Calculated properties

According to DFT-PBEsol, Rh₃Sn intermetallic (P6₃/mmc) has an electronic density of states near the Fermi level (within about 0.4 eV) of 0.886 states/eV per atom.
According to DFT (r2SCAN), a Ta-on-Zr substitution in ZrFeCoIn intermetallic (F-43m) (25% Ta substitution) has an a of 6.185 angstrom, an average bond length at the dopant site (8 nearest neighbors) of 2.615 angstrom and a lattice volume change on a per-atom basis of -1.531 %.
At the DFT-PBEsol level, Ge5S2SeTe2 (Cm) shows a theoretical HOMO-LUMO gap of 0.000 eV.
At the DFT-PBEsol level, a neutral Sn vacancy (site 1 of 2) in Fe₃Sn₄ intermetallic (C2/m) (supercell of 28 atoms, under iron-rich conditions) shows an E_f of 2.41 eV.
At the DFT (r2SCAN) level, a vanadium-on-Ti substitution in SrTiIr intermetallic (P4/nmm) (1/8 substitution) shows an energy of substitution of 0.86 eV.
At the hybrid DFT (HSE06) level, the (010) surface plane of Sc₃Zn₄Al₂ intermetallic (C2/m) (6.5 Å slab) shows a theoretical energy gap of 0.00 eV.
According to sX-LDA, the (11-20) surface plane of AuLaAsH (P3m1) (13.0 Å slab) has an electron affinity (EA) of 4.13 eV.
According to r2SCAN+SOC, the (0001) surface plane of Mg₈ScPt₆ intermetallic (R-3) (10.8 Å slab) has a work function of 3.32 eV.
According to DFT-PBEsol, a neutral O interstitial in CaY2In9 (P4/mmm) (24-atom cell) has an electronic density of states near the Fermi level (within about 0.4 eV) of 0.411 states/eV per atom.
According to PBEsol+SOC, the (100) surface plane of Co₂Pt intermetallic (C2/m) (3.9 Å slab) has a work function of 4.80 eV.
At the PBEsol+DMFT level, Ti₃W intermetallic (Cmcm) shows a largest persistent d-electron local moment in the paramagnet of 0.257 μ_B, a maximum equal-time d-shell moment of 1.663 μ_B and a quasiparticle mass enhancement of 1.171.
According to BEEF-vdW, BaSrTl₄S₄ (barium strontium thallium sulfide) (P2/m) has an electron effective mass m* of 0.33 m_e.
At the HSE12s level, Pd2Cu3 (C2/m) shows an electronic density of states near the Fermi level (within about 0.4 eV) of 0.201 states/eV per atom.
According to r2SCAN+D3(BJ), a P-on-S substitution (site 3 of 4) in Hf₃NbS₈ (hafnium niobium sulfide) (P-3m1) (1/24 substitution) has an energy of substitution of 3.09 eV.
At the DFT (r2SCAN) level, the (001) surface plane of HfS₂ (hafnium sulfide) (Fd-3m) (10.2 Å slab) shows an E_vac − E_VBM of 6.11 eV.
According to PBEsol0, In substituting for Zn in Zn3Al2Se6 (R3) (8.33% In) (remark: doubtful) has a total spin moment per cell of 1 μ_B.
At the DFT (r2SCAN) level, an Y-on-Pa substitution in PaP₂ (protactinium phosphide) (P4/nmm) (1/8 substitution) shows an energy of substitution of -0.16 eV.
According to PET-MAD-S 1.6 (machine-learned potential), a substitutional Bi dopant in In (I4/mmm) (1/32 substitution) has an energy of substitution of 0.19 eV.
At the hybrid DFT (HSE06) level, a neutral In vacancy (next to 3 N) in Al₃In₃N₂As₄ (P3m1) (36-atom host supercell) shows an electronic density of states near the Fermi level (within about 0.4 eV) of 0.271 states/eV per atom.
According to DFT-PBEsol, the (11-20) surface plane of Pb₃Mg₂S₃Se₂ (R-3m) (4.0 Å slab) has an electron affinity (EA) of 2.95 eV.
At the PBE0 level, a P-on-Sb substitution (site 2 of 4) in Al₃Ga₂AsSb₄ (P1) (1/12 substitution) shows a theoretical largest eigenvalue gap in the neighborhood of the Fermi level of 1.808 eV and a theoretical HOMO-LUMO gap of 1.808 eV.
According to PET-MAD-S 1.6 (machine-learned potential), the (11-20) surface of SrMgAu2Ge2 (P-3m1) (4.4 Å film) has a surface energy of 0.83 J/m².
At the DFT (r2SCAN) level, ScMn₄P₂ (scandium manganese phosphide) (P4₂/mnm) shows a V/N of 12.0 Å3/atom.
According to DFT (r2SCAN), Mg2In6Ga (Immm) has an average distance from In to its 12 nearest neighbors of 3.232 angstrom.